First-principles data

Ni5CoBr12 (space group C2/m, No. 12) / r²SCAN+U+rVV10 / conduction-band mass along the layers 3.3 m_e / electron effective mass m_n* (density of states) 12 m_e / effective density of states at the conduction band edge at 300 K 1.1e+21 cm⁻³ / energy difference from the first conduction band to the next with the same spin 0.00 eV / energy of the opposite-spin conduction band minimum above the CBM 0.02 eV / valence-band hole effective mass 2.3 m_e
Hg3ZrSe2Br6 (space group P21/c, No. 14) / r²SCAN+rVV10 / conduction-band mass along the layers 0.87 m_e / electron effective mass m_n* (density of states) 1.6 m_e / effective density of states at the conduction band edge at 300 K 5.3e+19 cm⁻³ / energy separation to the next conduction band 0.00 eV / valence-band hole effective mass 2.5 m_e / in-plane hole effective mass m*_h,∥ 4.1 m_e
LiTiBr4 (space group P2/m, No. 10) / r²SCAN+U+rVV10 / conduction-band mass along the layers 9.1 m_e / electron effective mass m_n* (density of states) 11 m_e / effective density of states at the conduction band edge at 300 K 9.2e+20 cm⁻³ / energy difference from the first conduction band to the next with the same spin 0.02 eV / valence-band hole effective mass 4.2 m_e / in-plane hole effective mass m*_h,∥ 2.9 m_e
C7H7MgNO6 (space group C2/c, No. 15) / r²SCAN+rVV10 / conduction-band mass along the layers 4.5 m_e / electron effective mass m_n* (density of states) 4.7 m_e / effective density of states at the conduction band edge at 300 K 2.6e+20 cm⁻³ / energy separation to the next conduction band 0.00 eV / valence-band hole effective mass 5.3 m_e / in-plane hole effective mass m*_h,∥ 3.6 m_e
Bi(N3)3 (space group P-1) / r²SCAN+rVV10 / conduction-band mass along the layers 0.83 m_e / electron effective mass m_n* (density of states) 2.7 m_e / effective density of states at the conduction band edge at 300 K 1.1e+20 cm⁻³ / energy separation to the next conduction band 0.53 eV / valence-band hole effective mass 1.2 m_e / in-plane hole effective mass m*_h,∥ 1.3 m_e
Hg2ReBr8 (space group C2/m, No. 12) / r²SCAN+rVV10 / conduction-band mass along the layers 19 m_e / electron effective mass m_n* (density of states) 12 m_e / effective density of states at the conduction band edge at 300 K 1e+21 cm⁻³ / energy difference from the first conduction band to the next with the same spin 0.00 eV / valence-band hole effective mass 2.9 m_e / in-plane hole effective mass m*_h,∥ 7.8 m_e
NiCoCl4 (space group P2/m, No. 10) / r²SCAN+U+rVV10 / conduction-band mass along the layers 7.4 m_e / electron effective mass m_n* (density of states) 18 m_e / effective density of states at the conduction band edge at 300 K 1.8e+21 cm⁻³ / energy difference from the first conduction band to the next with the same spin 0.04 eV / valence-band hole effective mass 2.9 m_e / in-plane hole effective mass m*_h,∥ 1.9 m_e
Sb2AsSe2 (space group C2/m, No. 12) / r²SCAN+rVV10 / conduction-band mass along the layers 0.97 m_e / electron effective mass m_n* (density of states) 0.40 m_e / effective density of states at the conduction band edge at 300 K 6.3e+18 cm⁻³ / energy separation to the next conduction band 0.68 eV / valence-band hole effective mass 0.37 m_e / in-plane hole effective mass m*_h,∥ 0.38 m_e
NaBr7 (space group P-1) / r²SCAN+rVV10 / conduction-band mass along the layers 0.63 m_e / electron effective mass m_n* (density of states) 2.3 m_e / effective density of states at the conduction band edge at 300 K 8.8e+19 cm⁻³ / energy separation to the next conduction band 0.07 eV / valence-band hole effective mass 1.8 m_e / in-plane hole effective mass m*_h,∥ 1.9 m_e
Hg2CdF8 (space group P-1, No. 2) / r²SCAN+rVV10 / conduction-band mass along the layers 2.7 m_e / electron effective mass m_n* (density of states) 5.6 m_e / effective density of states at the conduction band edge at 300 K 3.3e+20 cm⁻³ / energy difference from the first conduction band to the next with the same spin 0.09 eV / valence-band hole effective mass 6.4 m_e / in-plane hole effective mass m*_h,∥ 4.5 m_e
LiLuP2S6 (space group C2/c) / r²SCAN+rVV10 / conduction-band mass along the layers 0.86 m_e / electron effective mass m_n* (density of states) 2.0 m_e / effective density of states at the conduction band edge at 300 K 7.1e+19 cm⁻³ / energy separation to the next conduction band 0.00 eV / valence-band hole effective mass 2.5 m_e / in-plane hole effective mass m*_h,∥ 2.3 m_e
GeH2I2 (space group C2/m) / r²SCAN+rVV10 / conduction-band mass along the layers 0.26 m_e / electron effective mass m_n* (density of states) 0.59 m_e / effective density of states at the conduction band edge at 300 K 1.1e+19 cm⁻³ / energy separation to the next conduction band 0.37 eV / valence-band hole effective mass 1.3 m_e / in-plane hole effective mass m*_h,∥ 0.89 m_e
Tl3GeF7 (space group Cm, No. 8) / r²SCAN+rVV10 / conduction-band mass along the layers 0.67 m_e / electron effective mass m_n* (density of states) 1.5 m_e / effective density of states at the conduction band edge at 300 K 4.4e+19 cm⁻³ / energy separation to the next conduction band 1.05 eV / valence-band hole effective mass 1.6 m_e / in-plane hole effective mass m*_h,∥ 2.2 m_e
TaTcS4 (space group Pm, No. 6) / r²SCAN+rVV10 / conduction-band mass along the layers 2.3 m_e / electron effective mass m_n* (density of states) 8.7 m_e / effective density of states at the conduction band edge at 300 K 6.4e+20 cm⁻³ / energy separation to the next conduction band 1.13 eV / valence-band hole effective mass 0.94 m_e / in-plane hole effective mass m*_h,∥ 0.77 m_e
PbC4NH5S2 (space group P-1, No. 2) / r2SCAN / conduction-band mass along the layers 1.1 m_e / electron effective mass m_n* (density of states) 2.3 m_e / effective density of states at the conduction band edge at 300 K 8.7e+19 cm⁻³ / energy separation to the next conduction band 0.33 eV / valence-band hole effective mass 0.93 m_e / in-plane hole effective mass m*_h,∥ 0.76 m_e
YInI4 (space group C2/m, No. 12) / r²SCAN+rVV10 / conduction-band mass along the layers 0.69 m_e / electron effective mass m_n* (density of states) 2.3 m_e / effective density of states at the conduction band edge at 300 K 8.9e+19 cm⁻³ / energy separation to the next conduction band 1.19 eV / valence-band hole effective mass 0.62 m_e / in-plane hole effective mass m*_h,∥ 0.47 m_e
BiBrCl4 (space group C2/c, No. 15) / r²SCAN+rVV10 / conduction-band mass along the layers 1.2 m_e / electron effective mass m_n* (density of states) 7.9 m_e / effective density of states at the conduction band edge at 300 K 5.6e+20 cm⁻³ / energy separation to the next conduction band 0.00 eV / valence-band hole effective mass 6.5 m_e / in-plane hole effective mass m*_h,∥ 5.3 m_e
AgP3Se6 (space group C2) / r²SCAN+rVV10 / conduction-band mass along the layers 0.62 m_e / electron effective mass m_n* (density of states) 1.1 m_e / effective density of states at the conduction band edge at 300 K 2.7e+19 cm⁻³ / energy separation to the next conduction band 0.40 eV / valence-band hole effective mass 0.69 m_e / in-plane hole effective mass m*_h,∥ 0.98 m_e
C6H16Br4Cu2N2 (space group P21/c, No. 14) / r²SCAN+rVV10 / conduction-band mass along the layers 0.67 m_e / electron effective mass m_n* (density of states) 0.77 m_e / effective density of states at the conduction band edge at 300 K 1.7e+19 cm⁻³ / energy separation to the next conduction band 0.58 eV / valence-band hole effective mass 11 m_e / in-plane hole effective mass m*_h,∥ 7.6 m_e
AgIrCl6 (space group C2, No. 5) / r²SCAN+rVV10 / conduction-band mass along the layers 4.4 m_e / electron effective mass m_n* (density of states) 8.7 m_e / effective density of states at the conduction band edge at 300 K 6.5e+20 cm⁻³ / energy difference from the first conduction band to the next with the same spin 0.01 eV / valence-band hole effective mass 3.6 m_e / in-plane hole effective mass m*_h,∥ 3.1 m_e
LiAuThTe3 (space group Cmcm, No. 63) / r²SCAN+rVV10 / conduction-band mass along the layers 0.75 m_e / electron effective mass m_n* (density of states) 1.2 m_e / effective density of states at the conduction band edge at 300 K 3.2e+19 cm⁻³ / energy separation to the next conduction band 0.00 eV / valence-band hole effective mass 0.53 m_e / in-plane hole effective mass m*_h,∥ 0.35 m_e
YInBr4 (space group C2/m, No. 12) / r²SCAN+rVV10 / conduction-band mass along the layers 0.85 m_e / electron effective mass m_n* (density of states) 2.3 m_e / effective density of states at the conduction band edge at 300 K 8.6e+19 cm⁻³ / energy separation to the next conduction band 1.02 eV / valence-band hole effective mass 1.1 m_e / in-plane hole effective mass m*_h,∥ 0.71 m_e
ScOCl (space group Pmmn, No. 59) / r²SCAN+rVV10 / conduction-band mass along the layers 1.4 m_e / electron effective mass m_n* (density of states) 4.4 m_e / effective density of states at the conduction band edge at 300 K 2.3e+20 cm⁻³ / energy separation to the next conduction band 0.00 eV / valence-band hole effective mass 2.0 m_e / in-plane hole effective mass m*_h,∥ 1.5 m_e
VS2Br2 (space group C2/m, No. 12) / r²SCAN+rVV10 / conduction-band mass along the layers 5.4 m_e / electron effective mass m_n* (density of states) 6.5 m_e / effective density of states at the conduction band edge at 300 K 4.2e+20 cm⁻³ / energy difference from the first conduction band to the next with the same spin 0.00 eV / valence-band hole effective mass 4.9 m_e / in-plane hole effective mass m*_h,∥ 3.7 m_e